Calculated properties

Si(001)-(2×1):H surface with SB steps of the rebonded type, bare only at the reaction site, reaction BCl3(g) → BCl2* + Cl* (dissociative adsorption) at the two atoms of the upper terrace's last dimer (bare Si and bare Si), A = 4.73 nm² per surface cell by RPBE//r2SCAN+rVV10 (remark: not checked against measurements; a bare dimer is flat rather than buckled in some state) → adsorption energy of the reactant before it reacts (negative values mean binding) 0.27 eV, E(product) − E(separated reactants) -1.69 eV
hydroxylated rutile SnO2(110) with 4.7 terminal OH and 4.7 μ-OH per nm², reaction O-InCl2* + H2O → O-InCl(OH)* + HCl (co-reactant's ligand exchange; following O-H* + InCl3 → O-InCl2* + HCl; the grafted In is bonded to one O and one OH of the surface), A = 1.29 nm² per surface cell by RPBE//r2SCAN+rVV10 (remark: not checked against measurements; sensitive to the slab's thickness) → adsorption energy of the reactant before it reacts (negative values mean binding) -0.42 eV, E(separated products, best site found) − E(separated reactants) 0.52 eV, energy of the adsorbed products relative to the separated reactants, before desorption 0.61 eV
Ge(111) with one H atom bonded to every first-layer Ge atom, reaction Ge-H* + SiH3(NiPr2) → Ge-SiH3* + HNiPr2 (ligand exchange on a hydrogen-ended surface), A = 1.25 nm² per surface cell by ωB97M-V//r2SCAN+rVV10 (remark: not checked against measurements) → adsorption energy of the reactant before it reacts (negative values mean binding) -0.54 eV, energy of reaction between isolated reactants and isolated products -0.11 eV, energy of the adsorbed products relative to the separated reactants, before desorption -0.31 eV, energy required to desorb the gaseous product 0.20 eV
α-cristobalite SiO2(101) with 4.9 × 10¹⁴ F atoms per cm², ligand transfer F* + HfCl4 → Cl* + HfFCl3, which hands Cl to a top Si atom (originally bonded to 3 O and 1 F), surface area of 1.63 nm² per cell by ωB97M-V//r2SCAN+rVV10 (remark: not checked against measurements) → ΔE_ads before reaction (negative if bound) -0.47 eV, E_rxn, isolated reactants to isolated products 0.31 eV, ΔE from separated reactants to adsorbed products, prior to desorption -0.20 eV, E_des(product) 0.51 eV
bare rutile GeO2(110), etch step ClF3(g) → ClF2 (on 1 O) + F (on 1 Ge) (ClF3 breaking its Cl-F bond), 1.07 nm² cell by RPBE//r2SCAN+rVV10 (remark: not checked against measurements; sensitive to the slab's thickness) → ΔE_ads prior to reaction (< 0 when bound) 0.10 eV, energy change on forming the product from the separated reactants -0.91 eV
monoclinic HfO2(-111) hydroxylated to 2.3 terminal OH/nm² and 2.3 bridging OH/nm², reaction O-H* + SnBr4 → O-SnBr3* + HBr (first ligand exchange), in-plane supercell area of 1.31 nm² by HSE06-D3(BJ)//r2SCAN+rVV10 (remark: not checked against measurements) → ΔE_ads of the pre-reaction complex (negative when bound) -1.96 eV, E(separated products) − E(separated reactants) -0.68 eV, reaction energy at the best site found, after byproduct desorption and relative to the separated reactants -0.81 eV, reaction energy ΔEr before product desorption, referenced to the separated reactants -1.36 eV, ΔE_des (gaseous product) 0.68 eV
β-ZrF4 (-111) facet, ligand transfer F* + AlCl(CH3)2 → CH3* + AlFCl(CH3), which hands CH3 to a top Zr atom (originally bonded to 6 F), surface area of 1.80 nm² per cell by r2SCAN+rVV10 (remark: not checked against measurements) → ΔE_ads before reaction (negative if bound) -1.26 eV, E_rxn, isolated reactants to isolated products 0.49 eV, ΔE from separated reactants to adsorbed products, prior to desorption -1.32 eV, E_des(product) 1.81 eV
bixbyite-structure In2O3(111) surface hydroxylated with 3.4 bridge-bonded OH per nm², reaction O-ZnMe* + H2O → O-Zn(OH)* + CH4 (co-reactant's ligand exchange; following O-H* + ZnMe2 → O-ZnMe* + CH4; the grafted Zn is bonded to one O and one OH of the surface), A = 1.78 nm² per surface cell by HSE06-D3(BJ)//r2SCAN+rVV10 (remark: not checked against measurements) → adsorption energy of the reactant before it reacts (negative values mean binding) -1.02 eV, energy of reaction between isolated reactants and isolated products -0.28 eV, E(separated products, best site found) − E(separated reactants) -0.59 eV, energy of the adsorbed products relative to the separated reactants, before desorption -0.58 eV, energy required to desorb the gaseous product 0.30 eV
clean GaAs(110), reaction AsH3(g) → AsH2* + H* (dissociative adsorption; AsH2 goes to the Ga atom and H to the P atom) at two bonded surface atoms (bare Ga and bare P), 1.35 nm² cell by ωB97M-V//r2SCAN+rVV10 (remark: not checked against measurements) → adsorption energy of the reactant before it reacts (negative values mean binding) -0.68 eV, E(product) − E(separated reactants) 0.32 eV, E(product, best site found) − E(separated reactants) -1.12 eV
pristine In0.5Ga0.5As(110), etch step HBr(g) → Br (on 1 In) + H (on 1 As) (HBr splitting its H-Br bond, starting over In and As), simulation cell of 1.46 nm² by r2SCAN+rVV10 (remark: not checked against measurements; the alloy is an ordered stand-in) → ΔE_ads prior to reaction (< 0 when bound) -0.42 eV, energy change on forming the product from the separated reactants -1.35 eV, energy of the same dissociation relative to the separated reactants, product in its lowest-energy structure found even if bonded otherwise than in the equation -1.47 eV
bare Al(111), reaction InMe3 → InMe2* + Me* (dissociative adsorption), 1.10 nm² cell by rev-vdW-DF2//r2SCAN+rVV10 (remark: not checked against measurements) → adsorption energy of the reactant before it reacts (negative values mean binding) -0.71 eV, E(product) − E(separated reactants) -1.13 eV
clean InP(110), reaction GaCl3(g) → GaCl2* + Cl* (dissociative adsorption; GaCl2 goes to the P atom and Cl to the In atom) at two bonded surface atoms (bare In and bare P), 1.47 nm² cell by ωB97M-V//r2SCAN+rVV10 (remark: not checked against measurements) → adsorption energy of the reactant before it reacts (negative values mean binding) -2.54 eV, E(product) − E(separated reactants) -1.99 eV